Task: estimate the MACE-MPA-0 (machine-learned potential) result for Ti3TeSe2 (C2/m) (remark: doubtful: it includes the strain energy of another functional's geometry).
Answer: formation energy from the elements -0.92 eV/atom

Task: estimate the HSEsol result for the (10-10) surface of trigonal GaSiO3 (P-31m) (8.1 Å thick layer).
Answer: CBM depth below vacuum 3.74 eV

Q: What does DFT-HSE06 give for the (100) surface of tetragonal Mg2ScZn (I4/mmm) (11.3 Å thick layer)?
A: The calculated Eg is 0.00 eV.

Q: What does N12 give for the (10-11) surface of rhombohedral Au4In2Sb (R-3m) (15.6 Å thick layer) (remark: doubtful: it includes the strain energy of another functional's geometry)?
A: The γ_surf is 0.19 J/m^2.

Task: estimate the DFT-HSE06 result for the (10-10) surface of hexagonal Zr3Ir2RhAl3 (P-62m) (12.2 Å thick layer).
Answer: vacuum work function 4.07 eV

Q: What does DFT-HSE06 give for a Sc-for-Ta substitution (next to 6 Nb and 2 Ta) in orthorhombic ordered Ta0.1875Nb0.8125 (Amm2) (1 of 6 replaced)?
A: The electronic DOS in a window of about ±0.4 eV centered on the Fermi energy is 1.125 states/eV per atom.

Q: What does optB86b-vdW give for a Sn-for-As substitution (next to 4 Al) in trigonal GaAl2AsSb2 (P3m1) (1 of 8 replaced)?
A: The calculated energy gap between occupied and unoccupied states is 0.000 eV.

Task: estimate the r²SCAN+SOC result for rhombohedral Pd6AuIn8 (R-3).
Answer: electronic DOS in a window of about ±0.4 eV centered on the Fermi energy 0.349 states/eV per atom

Q: What does DFT-r2SCAN give for Co substituting for Pt (next to 3 Hf, 1 In and 8 Pt) in HfPt4In (P21/m) (1 in 16)?
A: The unit cell dimension a is 3.930 angstrom, the b-axis lattice constant is 5.588 angstrom, the unit-cell parameter c is 9.751 angstrom, the avg. dopant–NN distance (12 neighbors) is 2.795 angstrom and the ΔV_atom/V_atom is -0.711 %.

Task: estimate the DFT-HSE06 result for the (10-10) surface of hexagonal Ca3NiIn3Ge2 (P-62m) (18.9 Å thick layer).
Answer: vacuum work function 3.30 eV

Task: estimate the r²SCAN+D3(BJ)-ATM+SOC result for a 2D slab of rhombohedral LaHCl2 (R3m) (3 ML).
Answer: calculated Eg 4.62 eV

Q: What does DFT-PBEsol give for the (010) surface of monoclinic ordered Si0.5Ge0.5 (Cm) (7.9-Å-thick slab passivated with hydrogen)?
A: The CBM depth below vacuum is 3.50 eV.